Simulation summary

SrBi2O4(100)/tetragonal GeO2(100) heterojunction | r²SCAN+rVV10 with HSE06 band edges | hole barrier from the film into the substrate: 3.35 eV | electron barrier from the substrate into the film: 3.14 eV
InSb(111)B on top of La4Ti3O12(0001), coincidence cell 2 | r²SCAN+rVV10 | work of separation (WoS): 0.809 J m-2 | shortest nearest-neighbor distance across the interface: 2.11 angstrom | dipole-induced potential shift at the interface: 2.10 eV
Al(111) on top of Zn2V2O7(110) | r²SCAN+rVV10 (remark: this method failed a lab check: work of separation) | work of separation (WoS): 1.25 J m-2
Ni3Ge(110) on top of CsPbF3(110) | r²SCAN+rVV10 | shortest nearest-neighbor distance across the interface: 1.90 angstrom | dipole-induced potential shift at the interface: 1.45 eV
CuAl(10-1) on top of TiSi2(010) (Fddd), coincidence cell 2 | r²SCAN+rVV10 | work of separation (WoS): 2.92 J m-2 | shortest nearest-neighbor distance across the interface: 2.31 angstrom | contact potential Vc: 0.210 eV
Al(111) on top of CoSn(20-21) | r²SCAN+rVV10 | work of separation (WoS): 2.48 J m-2 | shortest nearest-neighbor distance across the interface: 2.38 angstrom | contact potential Vc: -0.577 eV
P63/mmc AuSn(10-11) on P42/nmc HfO2(101) | r²SCAN+rVV10 | shortest nearest-neighbor distance across the interface: 2.11 angstrom | dipole-induced potential shift at the interface: 0.309 eV
monolayer PdSe2 contacted by Cd(10-10) | r²SCAN+rVV10 with HSE06 band edges (remark: this method failed a lab check: a barrier's change between two contacts, against spectra) | n-type barrier height: 0.663 eV | p-type barrier height: 1.58 eV